DFT results

Within r2SCAN+rVV10, Ca2ZnBiSb in Pmmn is found to have a distance to the convex hull of 10 meV/atom, a cohesive energy per atom of 3.16 eV/atom, a crystallographic density Dx of 5.53 g cm⁻³ and a ΔEf with SOC of -0.853 eV/atom.
Within r2SCAN+rVV10 shifted to the HSE06 gap, Br₄CdKRb in P2₁/m is found to have an E_onset (direct absorption, α = 1/μm) of 4.45 eV, a calculated offset of the absorption onset above the band gap of 0.06 eV, an E_onset (direct absorption, α = 10/μm) of 5.15 eV, an α_dir(589 nm) of 0.00 per μm and an ideal PCE at 0.5 μm absorber thickness (direct transitions only) of 0.0 %.
Within r2SCAN+rVV10, CuGaLa₂Se₅ in Cmc2₁ is found to have a conduction-band effective mass along a of 0.17 m₀, an electron m* (∥ c) of 0.68 m₀ and an electron effective mass along b of 0.72 m₀.
HfSbS in C2/m was studied in r2SCAN, where its unscreened Drude plasma energy equals 4.27 eV, its unscreened plasma energy (minimum over polarisation directions) equals 1.64 eV, its energy of the lowest-lying plasmon equals 18.90 eV, its solar absorptance of an opaque sample equals 50 %, its VLT (10 nm film) equals 33 % and its hyperbolic bandwidth equals 0.70 eV.
Within r2SCAN+rVV10, BaGeIrSr in R3m is found to have an electronic DOS at the Fermi energy of 0.91 per eV per atom.
AsCsH₂O₄ in Fdd2 was studied in r2SCAN shifted to the HSE06 gap, where its index of refraction along a at a wavelength of 589 nm equals 1.58, its refractive index at 589 nm for light polarized along b equals 1.61 and its refractive index along the c axis at 589 nm equals 1.57. Experiment gives AsCsH2O4 (I-42d) a refractive index of 1.532 (single crystal, along c). Experiment gives AsCsH2O4 (tetragonal, I-42d) a refractive index of 1.572 (at 633 nm, in the basal plane).
C₁₇H₁₅N₃ in P1̄ was studied in r2SCAN+rVV10, where its C 2p electron count per atom (filled states) equals 2.8, its DOS-weighted average of E − E_VBM over occupied C 2p states equals -5.18 eV, its H 1s electron count per atom (filled states) equals 0.7, its DOS-weighted average of E − E_VBM over occupied H 1s states equals -5.50 eV, its N 2p electron count per atom (filled states) equals 3.4 and its DOS-weighted average of E − E_VBM over occupied N 2p states equals -4.44 eV.
Ta5Sb in Cmmm was studied in r2SCAN, where its atomic volume equals 18.4 A^3/atom.
Within r2SCAN+U, Pb₃FeF₉·H₂O in P1̄ is found to have a modulus of the Fe atomic spin moment with SO coupling of 4.04 μ_B.
Cr₂NbSi₆ in C222 was studied in r2SCAN, where its atomic volume equals 12.7 A^3/atom.
Within r2SCAN+U, CuF₇InNa₂ in Pnma is found to have a Cu 3d electron count per atom (filled states) of 9.1, a DOS-weighted average of E − E_VBM over occupied Cu 3d states of -2.88 eV, an In 5s electron count per atom (filled states) of 0.4, a DOS-weighted average of E − E_VBM over occupied In 5s states of -5.37 eV, an In 5p electron count per atom (filled states) of 0.5 and a DOS-weighted average of E − E_VBM over occupied In 5p states of -3.77 eV.
Within r2SCAN, Co3Al9Si in P63/mmc is found to have an average Bader volume of Co of 23.6 Å3, an average Bader volume of Al of 9.8 Å3 and an average Bader volume of Si of 15.4 Å3.